Simulation summary

[DFT-PBE] NiCo2S4 (I41/amd), Si substituting for Co, 1 in 8: density of states within about 0.4 eV of the Fermi level = 0.575 states/eV per atom
[DFT-r2SCAN] Ta₂Mo₂CN₃ (P3m1): density of states within about 0.4 eV of the Fermi level = 0.353 states/eV per atom
[DFT (LDA)] GeBiSbTe₄ (C2/m): density of states within about 0.4 eV of the Fermi level = 0.442 states/eV per atom
[revTPSS] TaNbN2 (Pm), neutral N vacancy (next to 5 Ta), 24-atom cell: density of states within about 0.4 eV of the Fermi level = 0.242 states/eV per atom
[vdW-DF-cx] ThCoSi3 (I4mm), Ga substituting for Si (5-fold site), 1 in 15: density of states within about 0.4 eV of the Fermi level = 0.396 states/eV per atom
[r2SCAN+D3(BJ)] Mo₃ReS₆Se₂ (Cm): density of states within about 0.4 eV of the Fermi level = 0.247 states/eV per atom
[DFT-PBEsol] Ti₂CN (Pmmn), lead dopant on a titanium site (Pb_Ti) (next to 2 C and 4 N), 6.25% Pb-doped: density of states within about 0.4 eV of the Fermi level = 0.306 states/eV per atom
[DFT-PBEsol] ordered Ta₀.₂₅Nb₀.₇₅N (P6̄m2): density of states within about 0.4 eV of the Fermi level = 0.110 states/eV per atom
[DFT-r2SCAN] cubic Laves phase SrPd₂, neutral hydrogen at an interstitial site (Hᵢ), cell size N_atoms = 24: density of states within about 0.4 eV of the Fermi level = 0.387 states/eV per atom
[DFT-PBE] ordered Sn₀.₁₂₅Ge₀.₆₂₅Si₀.₂₅ (Cm): density of states within about 0.4 eV of the Fermi level = 0.039 states/eV per atom
[DFT-PBE] PtTe (R3̄m), neutral antisite tellurium on the platinum sublattice (Te_Pt), cell size N_atoms = 28: density of states within about 0.4 eV of the Fermi level = 0.504 states/eV per atom
[DFT (LDA)] Sr2TiMoO6 (I4/m), neutral O interstitial, 30-atom cell (remark: doubtful: the average over energy may be far from the value at the Fermi level itself, and can even change the other way): density of states within about 0.4 eV of the Fermi level = 0.273 states/eV per atom
[r2SCAN+D3(BJ)] LaY (R3m): density of states within about 0.4 eV of the Fermi level = 1.397 states/eV per atom
[DFT-r2SCAN] Zr₄C₃N (Pm3̄m), neutral vacancy on the zirconium sublattice (V_Zr) (next to 4 C and 2 N), cell size N_atoms = 32: density of states within about 0.4 eV of the Fermi level = 0.183 states/eV per atom
[vdW-DF-C09] VNbS₄ (P6̄m2), cobalt dopant on a vanadium site (Co_V), substitution level 1/4: density of states within about 0.4 eV of the Fermi level = 0.575 states/eV per atom
[DFT (LDA)] Ag2NiSn (P4/nmm): density of states within about 0.4 eV of the Fermi level = 0.460 states/eV per atom
[DFT-r2SCAN] SnPtSe₄ (P3̄m1), gallium dopant on a tin site (Ga_Sn), substitution level 1/4: density of states within about 0.4 eV of the Fermi level = 0.172 states/eV per atom
[DFT-r2SCAN] Nb2W2S5Se3 (P3m1) (remark: doubtful): density of states within about 0.4 eV of the Fermi level = 0.350 states/eV per atom
[DFT-PBEsol] NbWMo₂Ru₂Al₂ (P4̄m2), zinc dopant on an aluminum site (Zn_Al) (site 1 of 2), 12.5% Zn-doped: density of states within about 0.4 eV of the Fermi level = 0.907 states/eV per atom
[DFT-r2SCAN] MgCuZn (Imma): density of states within about 0.4 eV of the Fermi level = 0.239 states/eV per atom
[DFT (LDA)] TiMoS₂Te₂ (P6̄m2) (remark: doubtful): density of states within about 0.4 eV of the Fermi level = 0.585 states/eV per atom
[DFT-PBE] Ta2VSi3C6 (P3m1), N substituting for C (next to 3 Si and 1 V), 16.7% N: density of states within about 0.4 eV of the Fermi level = 0.413 states/eV per atom, spin polarisation near the Fermi level = 15.95 %, net spin moment of the cell = 0.514 μB, largest spin moment on one atom = 0.419 μB
[PBE+D3(BJ)] NbMoS₃Se (P3m1) (remark: doubtful): density of states within about 0.4 eV of the Fermi level = 0.388 states/eV per atom
[TPSS] CoCu₅S₈ (R3̄m): density of states within about 0.4 eV of the Fermi level = 0.735 states/eV per atom
[optB86b-vdW] Sn₂S₂SeTe (P3m1), arsenic dopant on a sulfur site (As_S) (site 3 of 4), substitution level 1/12: density of states within about 0.4 eV of the Fermi level = 0.271 states/eV per atom
[DFT-PBE] NiFe (R3̄m), neutral vacancy on the iron sublattice (V_Fe), cell size N_atoms = 32: density of states within about 0.4 eV of the Fermi level = 1.065 states/eV per atom, spin polarisation near the Fermi level = -60.61 %, net spin moment of the cell = 50.53 μB, largest spin moment on one atom = 2.678 μB
[revTPSS] C54-titanium disilicide, vanadium dopant on a titanium site, 8.33% V-doped: density of states within about 0.4 eV of the Fermi level = 0.346 states/eV per atom
[r2SCAN+rVV10] Ag₅SnPbO₆ (P312), neutral vacancy on the oxygen sublattice (V_O), cell size N_atoms = 26 (remark: doubtful: the average over energy may be far from the value at the Fermi level itself, and can even change the other way): density of states within about 0.4 eV of the Fermi level = 0.095 states/eV per atom
[DFT-PBEsol] LiMgPdSn-type VFeCoSi, neutral antisite cobalt on the iron sublattice (Co_Fe), cell size N_atoms = 32: density of states within about 0.4 eV of the Fermi level = 0.697 states/eV per atom, spin polarisation near the Fermi level = 54.18 %, net spin moment of the cell = 16.37 μB, largest spin moment on one atom = 1.083 μB
[DFT (LDA)] NbMoTe₄ (P6̄m2), antimony dopant on a tellurium site (Sb_Te) (next to 3 Mo), 25% Sb doping, +2.4% biaxial strain in the (0001) plane (remark: doubtful): density of states within about 0.4 eV of the Fermi level = 0.842 states/eV per atom
[rev-vdW-DF2] TaWS₂Se₂ (P3m1): density of states within about 0.4 eV of the Fermi level = 0.355 states/eV per atom
[DFT-r2SCAN] NiCu (P-6m2), Co substituting for Cu, 12.5% Co: density of states within about 0.4 eV of the Fermi level = 0.872 states/eV per atom, spin polarisation near the Fermi level = -57.36 %, net spin moment of the cell = 5.493 μB, largest spin moment on one atom = 1.970 μB